Simulation summary

compound; symmetry; case; method; result
V2MnS4Se2; P3m1; -; DFT-LDA; "near-Fermi-level density of states (DOS, window half-width ≈ 0.2 eV) 0.750 states/eV per atom; spin polarization near EF 10.53 %; highest spin moment of any atom 1.074 μB"
FrKNaAuTe₂; P3m1, trigonal; -; DFT (PBEsol); volume per atom 35.1 Å³ per atom
RbHgTlCl₆; P312, trigonal; -; TASK; calculated E_gap 3.01 eV
WAlO₄; Cmmm, orthorhombic; uniaxial [010] strain of +0.75%; r2SCAN meta-GGA; "distance from aluminum to the furthest atom in its first coordination sphere 1.912 Å; average Poisson strain -0.154 %"
Cu₂ZnGaTe₄; Ama2, orthorhombic; -; WC; near-Fermi-level density of states (DOS, window half-width ≈ 0.4 eV) 0.333 states/eV per atom
HgZn₃SSe₃; Cm, monoclinic; -; HSE06 hybrid DFT; calculated E_gap 1.59 eV
Sn2Zn2SeTe3; P3m1; -; DFT (PBEsol); E_f -0.21 eV/atom
AgCNTe; Pnnm, orthorhombic; -; HLE17; effective mass of electrons 0.93 m_e